Crystal; Space group; System; measured; Theory; Effective mass of electrons [m_0]
6H-ZnS; P63mc, No. 186; ε_biax = -4.5% in the (0001) plane, all other strains zero; unstrained ZnS (hexagonal (C6v)): electron mass = 0.28 m_e (single crystal); GLLB-SC; 0.21
SrAl2ZrO6; Imm2; +1.6% biaxial strain in the (001) plane, other dimensions held; -; GGA-PBE; 1.30